Within r²SCAN, O replacing N in the TiN(001) / a-HfO2 / TiN(001) stack with 5.2 O atoms per nm² in excess (topmost electrode plane facing the oxide at interface 1, 1 Hf + 5 Ti ligands, Ns = 8.6×10¹³ cm⁻²) (remark: one site in one model) is found to have an O–Ti bond length, the shortest bond of the O atom of 2.07 Å and a Bader charge of the O atom of -1.39 e.